First-principles data

Formula	Symmetry	Method	Remark	Energy of mixing ΔE_mix (reference states: HgZn₅S₄Se₂ and HgMg₅S₄Se₂, both in space group Cm) [meV/atom]
HgMgZn4S4Se2	Cm	r2SCAN+D4	doubtful: it includes the strain energy of another functional's geometry	6.881